Calculated properties

hexagonal Ca3Ag5F12 (P-62m) by DFT (r2SCAN) => n(Ag 4d) per atom summed over filled states 9.8, Ag 4d-band center vs. EF (occupied states) -1.08 eV, n(F 2p) per atom summed over filled states 5.7, F 2p-band center vs. EF (occupied states) -3.31 eV
triclinic C16H12O5S (P-1) by r²SCAN+rVV10 => n(S 3p) per atom summed over filled states 1.6, occupied S 3p band center relative to the valence band maximum -8.05 eV
trigonal ZnInMoF6 (P312) by r²SCAN+U => n(Zn 3d) per atom summed over filled states 10, occupied Zn 3d band center relative to the valence band maximum -5.10 eV, n(In 5s) per atom summed over filled states 1.9, occupied In 5s band center relative to the valence band maximum -1.19 eV, n(In 5p) per atom summed over filled states 0.3, occupied In 5p band center relative to the valence band maximum -4.80 eV
tetragonal LaZn4Ga3 (P4/mmm) by DFT (r2SCAN) => n(Ga 4s) per atom summed over filled states 1.4, Ga 4s-band center vs. EF (occupied states) -6.73 eV, n(Ga 4p) per atom summed over filled states 3.0, Ga 4p-band center vs. EF (occupied states) -2.78 eV
GdOBr (P4/nmm) by r²SCAN+rVV10 => n(Gd 5d) per atom summed over filled states 1.2, occupied Gd 5d band center relative to the valence band maximum -2.42 eV, n(Gd 4f) per atom summed over filled states 7.1, occupied Gd 4f band center relative to the valence band maximum -2.64 eV, n(O 2p) per atom summed over filled states 4.8, occupied O 2p band center relative to the valence band maximum -1.97 eV
monoclinic SeIBr (Cm) by r²SCAN+rVV10 => n(Se 4p) per atom summed over filled states 3.9, n(I 5p) per atom summed over filled states 4.9, occupied I 5p band center relative to the valence band maximum -2.11 eV, n(Br 4p) per atom summed over filled states 5.2, occupied Br 4p band center relative to the valence band maximum -2.36 eV
tetragonal Mg2ZnSn (P4/mmm) by DFT (r2SCAN) => n(Zn 3d) per atom summed over filled states 10, Zn 3d-band center vs. EF (occupied states) -7.57 eV, n(Sn 5s) per atom summed over filled states 1.8, Sn 5s-band center vs. EF (occupied states) -7.60 eV, n(Sn 5p) per atom summed over filled states 4.1, Sn 5p-band center vs. EF (occupied states) -2.97 eV
EuCuGa2 (Cmcm) by DFT (r2SCAN) => n(Ga 4s) per atom summed over filled states 1.1, Ga 4s-band center vs. EF (occupied states) -6.30 eV, n(Ga 4p) per atom summed over filled states 2.2, Ga 4p-band center vs. EF (occupied states) -2.77 eV